First-principles data

When CdTiO3 (R-3) is measured, the density is 5.8 g/cm³ (ilmenite). ilmenite cadmium titanate was studied in r2SCAN, where its crystallographic density Dx equals 5.86 g/cc, its formation energy with respect to competing phases equals -27 meV atom⁻¹ and its cohesive energy (E_coh) equals 5.39 eV/atom.